amorphous InGaZnO4 (cooled at 270 K/ps), H atom (of a hydroxyl; nearest O at 0.975 and 2.09 Å; its O has Zn at 2.04 Å (which has 6 O), Zn at 2.06 Å (4 O), In at 2.24 Å (6 O)) at interstitial H (charge +1; as a hydroxyl; nearest metals Zn at 2.4 Å, Zn at 2.5 Å, Ga at 2.6 Å, In at 2.8 Å and Zn at 2.8 Å); HSE06 on r2SCAN geometries (remark: such values missed their lab check, which had only other elements; a learned potential made the glass; includes a lasting rearrangement of the glass); ²H quadrupole coupling constant C_Q: 0.268 MHz; quadrupolar asymmetry: 0.03
amorphous In-Ga-Zn-O (In:Ga:Zn = 5:1:3), H atom (of a hydroxyl; nearest O at 1.015 and 1.51 Å; its O has Zn at 2.06 Å (which has 5 O), In at 2.17 Å (6 O), In at 2.39 Å (5 O)) at interstitial H (charge -1; as a hydroxyl; nearest metals Zn at 2.4 Å, In at 2.6 Å, In at 2.7 Å, In at 2.7 Å and In at 2.8 Å); r²SCAN (remark: such values missed their lab check, which had only other elements; a learned potential made the glass; it may ionize in a larger cell; metals trap two of the electrons, and in HSE06 such forms are almost never as stable as charge +1); ²H quadrupole coupling constant C_Q: 0.155 MHz; quadrupolar asymmetry: 0.02
amorphous In-Ga-Zn-O (In:Ga:Zn = 10:1:1), H atom (of a hydroxyl; nearest O at 0.968 and 2.53 Å; its O has In at 2.12 Å (which has 6 O), In at 2.20 Å (5 O)) at an O vacancy holding two H (charge +2; as one H on metal and a hydroxyl; the missing O was bonded to 3 In; nearest metals In at 1.8 Å, In at 2.3 Å, In at 2.3 Å, In at 3.2 Å and In at 3.6 Å); HSE06 on r2SCAN geometries (remark: such values missed their lab check, which had only other elements; a learned potential made the glass); ²H quadrupole coupling constant C_Q: 0.296 MHz; quadrupolar asymmetry: 0.05
amorphous In-Ga-Zn-O (In:Ga:Zn = 2:2:1), H atom (of a hydroxyl; nearest O at 0.986 and 1.70 Å; its O has Zn at 1.99 Å (which has 4 O), In at 2.15 Å (6 O)) at interstitial H (charge +1; as a hydroxyl; nearest metals Zn at 2.3 Å, Zn at 2.5 Å, In at 2.7 Å, Ga at 2.9 Å and Ga at 3.0 Å); LAK on r2SCAN geometries (remark: such values missed their lab check, which had only other elements; a learned potential made the glass; includes a lasting rearrangement of the glass); ²H quadrupole coupling constant C_Q: 0.225 MHz; quadrupolar asymmetry: 0.01
amorphous In-Ga oxide (In:Ga = 3:1), H atom (of a hydroxyl; nearest O at 0.992 and 1.80 Å; its O has In at 2.19 Å (which has 6 O), In at 2.29 Å (6 O), In at 2.33 Å (6 O)) at interstitial H (charge +1; as a hydroxyl; nearest metals In at 2.7 Å, In at 2.8 Å, In at 2.8 Å, In at 3.0 Å and In at 3.0 Å); HSE06 on r2SCAN geometries (remark: such values missed their lab check, which had only other elements; a learned potential made the glass; includes a lasting rearrangement of the glass); ²H quadrupole coupling constant C_Q: 0.214 MHz; quadrupolar asymmetry: 0.01
amorphous In-Ga-Zn oxide (In:Ga:Zn = 1:3:2), H atom (neighbours In at 1.82 Å (which has 3 O), In at 1.99 Å (4 O); nearest O at 2.60 and 2.64 Å) at an O vacancy holding one H (charge +1; as H on metal; the missing O was bonded to 2 In, 1 Ga and 1 Zn; nearest metals In at 2.1 Å, In at 2.2 Å, Ga at 2.2 Å, Zn at 2.6 Å and Zn at 3.6 Å); LAK on r2SCAN geometries (remark: such values missed their lab check, which had only other elements; a learned potential made the glass); ²H quadrupole coupling constant C_Q: 0.060 MHz; quadrupolar asymmetry: 0.32
amorphous In-Ga-Zn-O (In:Ga:Zn = 5:1:6), H atom (of a hydroxyl; nearest O at 0.975 and 2.18 Å; its O has Zn at 1.99 Å (which has 4 O), In at 2.28 Å (6 O), In at 2.38 Å (4 O)) at interstitial H (charge -1; as a hydroxyl; nearest metals Zn at 2.4 Å, In at 2.6 Å, In at 2.8 Å, In at 2.9 Å and In at 3.1 Å); LAK on r2SCAN geometries (remark: such values missed their lab check, which had only other elements; a learned potential made the glass; metals trap two of the electrons, and in HSE06 such forms are almost never as stable as charge +1; includes a lasting rearrangement of the glass); ²H quadrupole coupling constant C_Q: 0.270 MHz; quadrupolar asymmetry: 0.06
amorphous In-Ga-Zn oxide (In:Ga:Zn = 3:1:1), H atom (of a hydroxyl; nearest O at 0.988 and 1.73 Å; its O has Zn at 1.97 Å (which has 4 O), In at 2.20 Å (6 O)) at interstitial H (charge +1; as a hydroxyl; nearest metals Zn at 2.4 Å, In at 2.6 Å, Ga at 2.7 Å, In at 3.1 Å and In at 3.1 Å); r²SCAN (remark: such values missed their lab check, which had only other elements; a learned potential made the glass); ²H quadrupole coupling constant C_Q: 0.223 MHz; quadrupolar asymmetry: 0.03
amorphous oxide of In and Zn in the atomic ratio 1:1, H atom (of a hydroxyl; nearest O at 0.971 and 2.27 Å; its O has In at 2.24 Å (which has 5 O), In at 2.31 Å (5 O), In at 2.52 Å (6 O)) at interstitial H (charge -1; as a hydroxyl; nearest metals In at 2.7 Å, In at 2.7 Å, In at 2.9 Å, In at 3.1 Å and Zn at 3.1 Å); HSE06 on r2SCAN geometries (remark: such values missed their lab check, which had only other elements; a learned potential made the glass; it may ionize in a larger cell; metals trap two of the electrons, and in HSE06 such forms are almost never as stable as charge +1; includes a lasting rearrangement of the glass); ²H quadrupole coupling constant C_Q: 0.290 MHz; quadrupolar asymmetry: 0.04
amorphous In-Ga-Zn-O (In:Ga:Zn = 2:1:3), H atom (neighbours Zn at 1.55 Å (which has 2 O), Zn at 2.04 Å (4 O); nearest O at 2.74 and 2.79 Å) at an O vacancy holding two H (charge 0; as two H on metals; the missing O was bonded to 1 In and 2 Zn; nearest metals Zn at 2.2 Å, In at 2.2 Å, Zn at 2.4 Å, In at 2.9 Å and Zn at 3.2 Å); LAK on r2SCAN geometries (remark: such values missed their lab check, which had only other elements; a learned potential made the glass); ²H quadrupole coupling constant C_Q: 0.077 MHz; quadrupolar asymmetry: 0.18
glassy Ga$_2$O$_3$, H atom (of a hydroxyl; nearest O at 0.970 and 2.32 Å; its O has Ga at 1.90 Å (which has 4 O), Ga at 2.15 Å (5 O)) at interstitial H (charge +1; as a hydroxyl; nearest metals Ga at 2.4 Å, Ga at 2.6 Å, Ga at 2.6 Å, Ga at 3.1 Å and Ga at 3.4 Å); HSE06 on r2SCAN geometries (remark: such values missed their lab check, which had only other elements; a learned potential made the glass; includes a lasting rearrangement of the glass); ²H quadrupole coupling constant C_Q: 0.288 MHz; quadrupolar asymmetry: 0.07
amorphous In-Ga-Zn-O (In:Ga:Zn = 1:1:2), H atom (neighbours Zn at 1.65 Å (which has 3 O), Zn at 1.67 Å (3 O); nearest O at 2.88 and 2.96 Å) at an O vacancy holding one H (charge -1; as H on metal; the missing O was bonded to 1 In and 2 Zn; nearest metals Zn at 1.9 Å, Zn at 2.3 Å, Zn at 2.9 Å, In at 2.9 Å and Zn at 3.3 Å); LAK on r2SCAN geometries (remark: such values missed their lab check, which had only other elements; a learned potential made the glass; it may ionize in a larger cell; metals trap two of the electrons, and in HSE06 such forms are almost never as stable as charge +1; includes a lasting rearrangement of the glass; the sign means little, as η is near 1); ²H quadrupole coupling constant C_Q: -0.047 MHz; quadrupolar asymmetry: 0.97
amorphous In-Ga-Zn-O (In:Ga:Zn = 4:2:3), H atom (neighbours In at 1.74 Å (which has 4 O), In at 2.38 Å (6 O); nearest O at 2.38 and 2.73 Å) at interstitial H (charge -1; as H on metal; nearest metals In at 1.7 Å, In at 2.4 Å, In at 3.1 Å, Zn at 3.3 Å and Zn at 3.6 Å); r²SCAN (remark: such values missed their lab check, which had only other elements; a learned potential made the glass; usually not the lowest form at this charge); ²H quadrupole coupling constant C_Q: 0.055 MHz; quadrupolar asymmetry: 0.25
amorphous In-Ga-Zn-O (In:Ga:Zn = 2:1:2), H atom (neighbours Ga at 1.54 Å (which has 3 O); nearest O at 2.49 and 2.53 Å) at an O vacancy holding one H (charge +1; as H on metal; the missing O was bonded to 1 In and 2 Ga; nearest metals Ga at 2.1 Å, Ga at 2.4 Å, In at 2.7 Å, Zn at 3.2 Å and Zn at 3.2 Å); LAK on r2SCAN geometries (remark: such values missed their lab check, which had only other elements; a learned potential made the glass); ²H quadrupole coupling constant C_Q: 0.091 MHz; quadrupolar asymmetry: 0.08
amorphous In-Ga-Zn-O (In:Ga:Zn = 3:1:2), H atom (of a hydroxyl; nearest O at 0.975 and 2.06 Å; its O has Ga at 1.94 Å (which has 5 O), In at 2.26 Å (7 O)) at interstitial H (charge -1; as a hydroxyl; nearest metals Ga at 2.4 Å, In at 2.6 Å, Zn at 2.7 Å, In at 2.7 Å and In at 2.9 Å); r²SCAN (remark: such values missed their lab check, which had only other elements; a learned potential made the glass; metals trap two of the electrons, and in HSE06 such forms are almost never as stable as charge +1; includes a lasting rearrangement of the glass); ²H quadrupole coupling constant C_Q: 0.264 MHz; quadrupolar asymmetry: 0.07
amorphous oxide of Ga and Zn in the atomic ratio 1:5, H atom (neighbours Ga at 1.64 Å (which has 3 O), Zn at 1.79 Å (3 O); nearest O at 2.73 and 2.77 Å) at an O vacancy holding one H (charge +1; as H on metal; the missing O was bonded to 1 Ga and 2 Zn; nearest metals Ga at 1.9 Å, Zn at 2.0 Å, Zn at 2.6 Å, Zn at 2.8 Å and Zn at 2.9 Å); HSE06 on r2SCAN geometries (remark: such values missed their lab check, which had only other elements; a learned potential made the glass; includes a lasting rearrangement of the glass); ²H quadrupole coupling constant C_Q: 0.076 MHz; quadrupolar asymmetry: 0.20